Computed values

Crystal	Space group	System	Method	Remark	Result
In3GaP2As2	Cm	-	DFT (LDA)	-	volume 24.8 A^3/atom
KNa2Au3SbAs	R3m	-	LAK	-	volume 27.3 A^3/atom
MoCuZn	P4mm	same cell size and shape as MoIrZn	DFT-r2SCAN	-	density of electronic states g(E) within roughly 0.2 eV on either side of the Fermi level 0.426 states/eV per atom; directionally averaged bare plasma frequency 5.312 eV; intraband plasma frequency ωp (E ∥ ab) 5.787 eV; intraband plasma frequency ωp (E ∥ c) 4.207 eV; bulk resistivity × MFP, directional mean 11.38 10⁻¹⁶ Ω m²; basal-plane ρλ 9.992 10⁻¹⁶ Ω m²
chalcopyrite LiGaSe2	-	-	DFT-r2SCAN	-	average electron effective mass 0.28 m_0
Au2GeO3	Cc	-	DFT-PBEsol	-	isotropic shear modulus μ (Hill approximation) 16.18 GPa; Hill Young's modulus EH 45.50 GPa; Poisson's ratio (Hill) 0.406; aggregate compressional wave velocity VP 3.286 km/s; isotropic aggregate VS 1.307 km/s
Zn5STe4	I-4m2	-	Stillinger-Weber (force field)	-	wavenumber of the lowest-lying optical phonon at the Brillouin zone centre (negative if imaginary) 48.84 cm^-1
RbLiTeBr6	P312	-	PBEsol+D3	doubtful: it relaxed to a cell whose proportions differ from the given one's by over 8%	elastic tensor component C13 11.10 GPa; elastic tensor component C33 17.44 GPa; elastic tensor component C44 5.63 GPa; Poisson's ratio (Hill) 0.387; aggregate compressional wave velocity VP 2.361 km/s; isotropic aggregate VS 1.012 km/s
Cd2Pt3Si	R-3m	-	SevenNet-0 (machine-learned potential)	-	isotropic shear modulus μ (Hill approximation) 21.18 GPa; Hill Young's modulus EH 60.79 GPa; elastic tensor component C11 201.7 GPa; elastic tensor component C12 140.8 GPa; elastic tensor component C13 120.7 GPa; elastic tensor component C33 232.6 GPa
B3GaN4	P3m1	-	DFT-PBEsol	-	elastic tensor component C13 95.95 GPa; elastic tensor component C33 875.5 GPa; elastic tensor component C44 188.0 GPa; Poisson's ratio (Hill) 0.194; Vickers hardness (empirical model) 35.21 GPa; aggregate compressional wave velocity VP 11.56 km/s
wurtz-kesterite Cu2ZnSiS4	-	(100) plane strained biaxially by +2.4%	DFT-PBEsol	-	wavenumber of the lowest-lying optical phonon at the Brillouin zone centre (negative if imaginary) 68.87 cm^-1; average electronic part of the relative permittivity 7.809; static refractive index n(0) averaged over directions 2.795
LuVO4	Cmcm	-	r²SCAN+D3(BJ)-ATM	-	static dielectric constant 11.4
Na2BeGeSe3S	P1	(001) plane strained biaxially by -1.5%	DFT-r2SCAN	-	wavenumber of the lowest-lying optical phonon at the Brillouin zone centre (negative if imaginary) 68.13 cm^-1; average electronic part of the relative permittivity 5.089; static refractive index n(0) averaged over directions 2.256
Cr4In	I4/m	-	DFT-PBEsol	-	compression modulus 214 GPa
CdSiF6	R-3	-	WC	-	average electron effective mass 0.60 m_0
CsMgN3O6	R3	-	DFT-r2SCAN	-	static dielectric constant 6.1
Ca4BiSe2I	I4/mmm	-	DFT-r2SCAN	doubtful	orientationally averaged effective hole mass (harmonic average) 0.479 m_0